{"compound": "cation-deficient wurtzite AlN with 2.08% of cation sites vacant to compensate Hf on 6.25% of cation sites", "system": "σ = 0, monodomain, single SQS configuration, Al44Hf3N48", "method": "GGA-PBEsol", "remark": "not checked against measurements", "stiffness tensor element c11 [GPa]": 343, "stiffness tensor element c12 [GPa]": 135, "stiffness tensor element c13 [GPa]": 109, "stiffness tensor element c33 [GPa]": 298, "stiffness tensor element c44 [GPa]": 101}
{"compound": "wurtzite-structure Al0.67Sc0.33N with 16.7% of its cation sites occupied by Ga", "system": "σ = 0, monodomain, single SQS configuration, Al24Sc16Ga8N48", "method": "HSE06", "remark": "not checked against measurements", "stiffness tensor element c11 [GPa]": 309, "stiffness tensor element c12 [GPa]": 148, "stiffness tensor element c13 [GPa]": 131, "stiffness tensor element c33 [GPa]": 217, "stiffness tensor element c44 [GPa]": 98}
{"compound": "polar orthorhombic (Pca21) Hf0.5Zr0.5O2 with Ce on 12.5% of the cation sites", "system": "(111)-oriented film, ε = +2% (biaxial), one Hf14Zr14Ce4O64 special quasirandom structure, monodomain, x1 along the long cell axis, x3 along P referenced to fluorite", "method": "GGA-PBEsol", "remark": "not checked against measurements", "stiffness tensor element c11 [GPa]": 283, "stiffness tensor element c22 [GPa]": 355, "stiffness tensor element c33 [GPa]": 353, "stiffness tensor element c23 [GPa]": 119, "stiffness tensor element c13 [GPa]": 88, "stiffness tensor element c12 [GPa]": 109}
{"compound": "wurtzite GaN with Mg on 4.17% of the cation sites and Ta on 2.08% of the cation sites", "system": "stress-free, one quasi-random Ga45Mg2TaN48 cell, single domain", "method": "r²SCAN", "remark": "not checked against measurements", "stiffness tensor element c11 [GPa]": 346, "stiffness tensor element c12 [GPa]": 130, "stiffness tensor element c13 [GPa]": 96, "stiffness tensor element c33 [GPa]": 373, "stiffness tensor element c44 [GPa]": 93}
{"compound": "Tb-doped polar orthorhombic HfO2 (Pca2₁) with Tb on 12.5% of cation sites and charge-compensating vacancies on 3.12% of O sites", "system": "mechanically free, single Hf28Tb4O62 SQS, monodomain, long axis as 1, polarization as 3, sign of P taken from the fluorite reference", "method": "r²SCAN", "remark": "not checked against measurements", "stiffness tensor element c11 [GPa]": 332, "stiffness tensor element c22 [GPa]": 379, "stiffness tensor element c33 [GPa]": 384, "stiffness tensor element c23 [GPa]": 131, "stiffness tensor element c13 [GPa]": 109, "stiffness tensor element c12 [GPa]": 140}
{"compound": "GaN (wurtzite)", "system": "film orientation (0001), biaxial strain -3%, domain state: single", "method": "GGA-PBEsol", "remark": "not checked against measurements", "stiffness tensor element c11 [GPa]": 393, "stiffness tensor element c12 [GPa]": 173, "stiffness tensor element c13 [GPa]": 108, "stiffness tensor element c33 [GPa]": 448, "stiffness tensor element c44 [GPa]": 85}
{"compound": "wurtzite-structure GaN with 33.3% of its cation sites occupied by Sc", "system": "(0001) film, 0% biaxial strain, one Ga32Sc16N48 SQS, single-domain", "method": "r²SCAN", "remark": "not checked against measurements", "stiffness tensor element c11 [GPa]": 285, "stiffness tensor element c12 [GPa]": 138, "stiffness tensor element c13 [GPa]": 121, "stiffness tensor element c33 [GPa]": 236, "stiffness tensor element c44 [GPa]": 78}
{"compound": "polar orthorhombic (Pca21) Hf0.5Zr0.5O2", "system": "(101) film at -2% biaxial strain, one quasi-random Hf16Zr16O64 cell, single domain, axis 1 the long one and 3 along the polarization as counted from fluorite", "method": "LDA", "remark": "not checked against measurements", "stiffness tensor element c11 [GPa]": 455, "stiffness tensor element c22 [GPa]": 395, "stiffness tensor element c33 [GPa]": 386, "stiffness tensor element c23 [GPa]": 142, "stiffness tensor element c13 [GPa]": 150, "stiffness tensor element c12 [GPa]": 202}
{"compound": "Y-doped polar orthorhombic ZrO2 (Pca2₁) with Y on 6.25% of cation sites and charge-compensating vacancies on 1.56% of O sites", "system": "(001)-oriented film, ε = -3% (biaxial), one Zr30Y2O63 special quasirandom structure, monodomain, x1 along the long cell axis, x3 along P referenced to fluorite", "method": "GGA-PBEsol", "remark": "not checked against measurements", "stiffness tensor element c11 [GPa]": 424, "stiffness tensor element c22 [GPa]": 364, "stiffness tensor element c33 [GPa]": 404, "stiffness tensor element c23 [GPa]": 153, "stiffness tensor element c13 [GPa]": 146, "stiffness tensor element c12 [GPa]": 212}
{"compound": "polar orthorhombic (Pca21) ZrO2 with S on 3.12% of the anion sites", "system": "zero stress, Zr32O62S2 supercell, single domain, axis 1 ∥ long axis, axis 3 ∥ P (fluorite reference)", "method": "r²SCAN", "remark": "not checked against measurements", "stiffness tensor element c11 [GPa]": 349, "stiffness tensor element c22 [GPa]": 351, "stiffness tensor element c33 [GPa]": 339, "stiffness tensor element c23 [GPa]": 120, "stiffness tensor element c13 [GPa]": 99, "stiffness tensor element c12 [GPa]": 142}
{"compound": "polar orthorhombic (Pca21) Hf0.5Zr0.5O2 with Gd on 6.25% of the cation sites and compensating vacancies on 1.56% of the O sites", "system": "(111) film at 0% biaxial strain, one quasi-random Hf15Zr15Gd2O63 cell, single domain, axis 1 the long one and 3 along the polarization as counted from fluorite", "method": "LDA", "remark": "not checked against measurements", "stiffness tensor element c11 [GPa]": 392, "stiffness tensor element c22 [GPa]": 387, "stiffness tensor element c33 [GPa]": 376, "stiffness tensor element c23 [GPa]": 132, "stiffness tensor element c13 [GPa]": 131, "stiffness tensor element c12 [GPa]": 164}
{"compound": "Gd-doped polar orthorhombic HfO2 (Pca2₁) with Gd on 12.5% of cation sites and charge-compensating vacancies on 3.12% of O sites", "system": "mechanically free, single Hf28Gd4O62 SQS, monodomain, long axis as 1, polarization as 3, sign of P taken from the fluorite reference", "method": "r²SCAN", "remark": "not checked against measurements", "stiffness tensor element c11 [GPa]": 329, "stiffness tensor element c22 [GPa]": 376, "stiffness tensor element c33 [GPa]": 381, "stiffness tensor element c23 [GPa]": 130, "stiffness tensor element c13 [GPa]": 109, "stiffness tensor element c12 [GPa]": 139}
{"compound": "wz-GaN:Sr,Hf with 25% Sr and 25% Hf as percentages of all cation sites", "system": "σ = 0, monodomain, single SQS configuration, Ga24Sr12Hf12N48", "method": "GGA-PBEsol", "remark": "not checked against measurements", "stiffness tensor element c11 [GPa]": 185, "stiffness tensor element c12 [GPa]": 113, "stiffness tensor element c13 [GPa]": 93, "stiffness tensor element c33 [GPa]": 154, "stiffness tensor element c44 [GPa]": 52}
{"compound": "polar orthorhombic (Pca21) ZrO2", "system": "(001) layer strained biaxially by 0%, no domain walls, long axis as 1 and polarization direction as 3, fluorite taken as the nonpolar reference", "method": "r2SCAN+rVV10", "remark": "not checked against measurements", "stiffness tensor element c11 [GPa]": 379, "stiffness tensor element c22 [GPa]": 389, "stiffness tensor element c33 [GPa]": 375, "stiffness tensor element c23 [GPa]": 126, "stiffness tensor element c13 [GPa]": 111, "stiffness tensor element c12 [GPa]": 148}
{"compound": "wurtzite-structure AlN with 16.7% of its cation sites occupied by B", "system": "(0001) film, +2% biaxial strain, one Al40B8N48 SQS, single-domain", "method": "GGA-PBEsol", "remark": "not checked against measurements", "stiffness tensor element c11 [GPa]": 366, "stiffness tensor element c12 [GPa]": 116, "stiffness tensor element c13 [GPa]": 116, "stiffness tensor element c33 [GPa]": 328, "stiffness tensor element c44 [GPa]": 126}
{"compound": "wz-Al0.67Sc0.33N:Zn,Hf with 4.17% Zn and 4.17% Hf as percentages of all cation sites", "system": "σ = 0, monodomain, single SQS configuration, Al28Sc16Hf2Zn2N48", "method": "GGA-PBEsol", "remark": "not checked against measurements", "stiffness tensor element c11 [GPa]": 284, "stiffness tensor element c12 [GPa]": 149, "stiffness tensor element c13 [GPa]": 135, "stiffness tensor element c33 [GPa]": 165, "stiffness tensor element c44 [GPa]": 93}